Calculated properties

formula & functional & remark & Schottky barrier to the conduction band [eV] & Schottky barrier to the valence band [eV] \\
\hline
monolayer SnSe on TaN(110) & r²SCAN+rVV10 with HSE06 band edges & the sheet didn't stay whole; this method failed a lab check: a barrier's change between two contacts, against spectra & 0.724 & 0.821 \\